{"compound": "GaNbO4", "space_group": "P21212", "method": "PBEsol", "polycrystalline shear wave velocity [km/s]": 2.921, "ΘD (elastic) [K]": 444.9}
{"compound": "Al4P3N", "space_group": "R3m", "method": "PBEsol", "polycrystalline shear wave velocity [km/s]": 4.194, "ΘD (elastic) [K]": 534.7}